First-principles data

Task: estimate the r²SCAN result for a neutral Te vacancy (next to 5 La and 1 Sr) in SrLa4Te5 (I4/mmm) (30-atom cell, from the pure elements).
Answer: formation energy E$_f$ 4.6 eV

Task: estimate the GGA-PBEsol result for a neutral Ga vacancy (site 1 of 3) in BGa$_3$N$_3$P (P3m1, trigonal) (32-atom cell, μ$_i$ = μ$_i$(pure element)).
Answer: formation energy E$_f$ 5.9 eV

Q: What does HSE give for a neutral Ca-on-Pt antisite in BCaPt$_3$ (P$\bar{6}$m2, hexagonal) (30-atom cell, μ$_i$ = μ$_i$(pure element)) (remark: doubtful: it includes the strain energy of another functional's geometry)?
A: The formation energy E$_f$ is 2.5 eV.

Task: estimate the GGA-PBEsol result for a neutral Pd-on-Sc antisite in Mg$_2$Pd$_3$Sc$_3$ (P6$_3$/mcm, hexagonal) (32-atom cell, μ$_i$ = μ$_i$(pure element)).
Answer: formation energy E$_f$ 0.5 eV

Q: What does r²SCAN+D3(BJ) give for a neutral Li interstitial in GeO$_8$Zr$_3$ (I$\bar{4}$2m, tetragonal) (24-atom cell, μ$_i$ = μ$_i$(pure element))?
A: The formation energy E$_f$ is 1.5 eV.

Task: estimate the GGA-PBEsol result for a neutral Ir vacancy in IrMoRuW (Pmmm, orthorhombic) (32-atom cell, μ$_i$ = μ$_i$(pure element)).
Answer: formation energy E$_f$ 3.9 eV

Task: estimate the HSE result for a neutral Sc-on-Mg antisite in Mg3Sc3Rh2 (P-62m) (24-atom cell, from the pure elements) (remark: doubtful: it includes the strain energy of another functional's geometry).
Answer: formation energy E$_f$ 0.3 eV

Task: estimate the HSE result for a neutral Fr vacancy in FrAsH (C2/m) (36-atom cell, from the pure elements) (remark: doubtful: it includes the strain energy of another functional's geometry).
Answer: formation energy E$_f$ 1.6 eV

Q: What does SevenNet-l3i5 (machine-learned potential) give for a neutral In vacancy (site 2 of 3) in In3Ga4Sb7 (P1) (28-atom cell, from the pure elements)?
A: The formation energy E$_f$ is 1.0 eV.

Q: What does r²SCAN give for a neutral Ni-on-Si antisite in CaCoNiSi2 (I-4m2) (25-atom cell, from the pure elements)?
A: The formation energy E$_f$ is 1.8 eV.

Q: What does WC give for a neutral native Rb interstitial in GeRb$_2$Zn (Cmcm, orthorhombic) (32-atom cell, μ$_i$ = μ$_i$(pure element)) (remark: doubtful: it includes the strain energy of another functional's geometry)?
A: The formation energy E$_f$ is 1.5 eV.

Task: estimate the SevenNet-0 (machine-learned potential) result for a neutral Ca-on-Ga antisite in Au$_6$CaGa$_2$ (P$\bar{3}$1m, trigonal) (27-atom cell, μ$_i$ = μ$_i$(pure element)).
Answer: formation energy E$_f$ -0.8 eV